DFT (PBE) predicts that N substituting for O in SnOS (P213) (1 in 16) has a unit-cell edge length a of 5.809 Å, a mean distance between the dopant and its 3 nearest neighbours of 2.169 Å and a volume change per atom of 0.104 %.